DFT results

At the r²SCAN+D3(BJ) level, Ti2Ta2Se7Te (Pm) (on the lattice of Hf2Ta2Se7Te) shows an average nearest-neighbour interatomic distance of 2.604 Å and a mean distance d_avg of the 6 nearest atoms from the Ti site of 2.616 Å.
According to GGA-PBEsol, Na2FeGeS4 (C2) (spins up-up-down) has an average nearest-neighbour interatomic distance of 2.384 Å.
According to r²SCAN+D3(BJ), LuSe3 (Cmcm) (on the lattice of ScSe3) has an average nearest-neighbour interatomic distance of 2.743 Å and a mean distance d_avg of the 9 nearest atoms from the Lu site of 2.901 Å.
At the GGA-PBEsol level, BaSr4Y4 (I4/mmm) (on the lattice of BaSr4Ca4) shows an average nearest-neighbour interatomic distance of 3.951 Å and a mean distance d_avg of the 12 nearest atoms from the Y site of 4.039 Å.